Crystal, Space group, Case, Method, Remark, Result
MgSnN2, I41/amd, -, PET-OMat-S (machine-learned potential), -, lowest optical phonon at the zone centre (negative if imaginary) 149.3 cm⁻¹
Ag3BiTe4, I4/mmm, on the lattice of In3BiTe4, GGA-PBEsol, without LO-TO splitting, highest zone-center phonon 77 cm-1
CaRhGeSi2, I4mm, on the lattice of SrRhGeSi2, GGA-PBEsol, -, resistivity at 300 K 37.0 μΩ cm
Ag2AuRbS2, C2/m, -0.8% biaxial strain in the (010) plane, GGA-PBEsol, -, static dielectric constant 8.9
Sc2TeSe3, P1, -1.5% biaxial strain in the (010) plane, GGA-PBEsol, -, volume 24.4 Å³/atom
AlBN2, P-4m2, "-4.5% uniaxial strain along [100], other dimensions held", SCAN+rVV10, -, calculated band gap 2.63 eV
MgLa2HfO6, R-3, -, r²SCAN+D3(BJ), -, formation energy -3.67 eV/atom
HfS4Sc2, Cmmm, -, AM05, doubtful: it includes the strain energy of another functional's geometry, formation energy -1.81 eV/atom
In3NaP2Se2, P-4m2, -, OFR2, -, volume 27.7 Å³/atom
SrPd2SiP, I4mm, -, rev-vdW-DF2, -, volume 18.2 Å³/atom
Cu2GeMgS2Te2, Fmm2, -, GGA-PBEsol, -, formation energy -0.39 eV/atom
Cl2INZn3, Pm, -, r²SCAN, -, density 4.359 g/cm³; mean distance to the nearest neighbour 2.152 Å; lattice constant a 6.158 Å; lattice constant b 3.648 Å; lattice constant c 6.921 Å; β of the conventional cell 91.52 °
Ti3Zn2Sn, P4/mmm, -, HSEsol, -, lowest optical phonon at the zone centre (negative if imaginary) 87.91 cm⁻¹
AlAs2Ga2P, Cm, -, GGA-PBEsol, -, bulk modulus 75 GPa
Sc3InN4, I4/mmm, "+2% uniaxial strain along [001], other dimensions held", r²SCAN, -, calculated smallest direct gap 1.125 eV
Mg2Se4TeZn3, Imm2, at 4 GPa, GGA-PBEsol, -, lowest optical phonon at the zone centre (negative if imaginary) 32.61 cm⁻¹; mean electronic relative permittivity 6.472; long-wavelength refractive index (mean over directions) 2.544
9R-BaO3Ru, R-3m, "+1.6% uniaxial strain along [0001], other dimensions held", r²SCAN, -, "density of states within about 0.4 eV of the Fermi level 0.588 states/eV per atom; energy relative to the unstrained cell 2.814 meV/atom; uniaxial stress, positive in tension 4.019 GPa"
Ga3In3PSb5, Cm, -, PET-OMat-S+D3(BJ) (machine-learned potential), -, shear modulus (Hill average) 23.37 GPa; Young's modulus (Hill average) 60.28 GPa; highest zone-centre vibration of the computed cell 314.5 cm⁻¹; energy of mixing from InGaP2 and InGaSb2 in the Cm structure 30.88 meV/atom; Poisson's ratio (Hill average) 0.290; Vickers hardness (empirical estimate) 3.529 GPa
Cd3HgTe6Zn2, Cm, -, Stillinger-Weber (force field), -, volume 32.0 Å³/atom
As2Ca4ClI, R-3m, -, r²SCAN, -, density 3.406 g/cm³; mean distance to the nearest neighbour 2.986 Å; lattice constant a 4.328 Å; lattice constant c 42.60 Å; mean distance from the As site to its 6 nearest neighbours 2.894 Å
CuSr2Zn, R3m, -, r²SCAN, -, volume 32.8 Å³/atom
Ag2LaY3, P4/mmm, -, HSE12s, -, density of states within about 0.4 eV of the Fermi level 0.874 states/eV per atom
Ti2AgAl3, R-3m, -, TPSS, doubtful: it includes the strain energy of another functional's geometry, formation energy -0.27 eV/atom
NaIrF6, R-3, +3% uniaxial strain along [1-100], r²SCAN, "doubtful: the cells may be in different spin or electronic states, so their differences needn't come from the stated change", largest spin moment on one atom 1.066 μB; energy relative to the unstrained cell -10.45 meV/atom